* Mg2Sc6O in Fm-3m, pressure: 4.5 GPa: MS-B86bl atomic volume 20.1 Å³ per atom
* ordered Cd0.8Zn0.2S0.6Te0.4 in Cm: Stillinger-Weber (force field) lowest Γ-point phonon frequency excluding acoustic modes (imaginary reported as negative) 68.04 cm⁻¹